SrCa3Rh6Mg2 intermetallic in R3m / PET-OMat-S (machine-learned potential) / E_f -0.37 eV/atom